r2SCAN meta-GGA run on Ca6SnSiO2 (I4/mmm) (remark: doubtful: the cell and its end members may not have kept one structure) finished: alloy formation enthalpy from the Pnma parent compounds Ca3SiO and Ca3SnO = 7.414 meV atom⁻¹